Simulation summary

- Pb5S3SeTe [Imm2], (100) surface, 4.3 Å film: hybrid DFT (HSE06) ionisation energy 4.5 eV
- CoCu₂Al₄ [C2/m, #12]: BEEF-vdW DOS within ~0.2 eV of EF 0.492 states/eV per atom
- Ba₂Sr₂P₂O (100) surface [I4/mmm, #139], 9.6 Å film: hybrid DFT (HSE06) computed energy band gap 1.1 eV
- Hf₂CoN₂ [I4/mmm, #139]: rMS-RPBEl (remark: doubtful: it includes the strain energy of another functional's geometry) formation energy per atom -1.3 eV/atom
- 2H-WTe₂, Ru atom occupying a W lattice site, 25% Ru: r2SCAN+rVV10+SOC (remark: doubtful: the moment doesn't fit the electron count, so bands are partly filled on this k-mesh) computed E_gap (HOMO-LUMO) 0.000 eV
- RbKAuAs (110) surface [Ama2, #40], 7.3 Å film: DFT (r2SCAN) E_vac − EF 2.5 eV
- SrMnZrN3, (110) film, about 9 Å thick (on the ordered crystal's own axes), with Ca for the outermost Sr: hybrid DFT (HSE06) (remark: doubtful) ionisation energy 3.7 eV
- Y5Ir4Ni [P4/mmm], (101) surface, 9.8 Å film: DFT (r2SCAN) mean NN distance 2.746 Å, slab thickness between the outermost nuclei 9.117 Å, minimum atomic pair distance r_min 2.500 Å